First-principles data

formula	case	theory	remark	internuclear distance r between the attacked magnesium and the leaving oxygen [Å]	internuclear distance r between the attacked magnesium and the chlorine of the attacking molecule [Å]	Cl(molecule)–H(transferred) distance [Å]	distance between the leaving O and the transferred H [Å]
MgSiO<sub>3</sub> in the amorphous state	reaction Mg-O + HCl → Mg-Cl + H-O of one molecule with one Mg-O bond, at one 1.88 Å bond picked for a low product, with the attacked Mg bonded to 4 O, and the leaving O to 1 Si and 2 Mg at angles of 118° and 119° to the bond, in the product	r2SCAN+rVV10	a learned potential made the glass; other bonds change too; the molecule splits at another bond first; the attacked bond doesn't fully break	2.09	2.43	4.22	0.98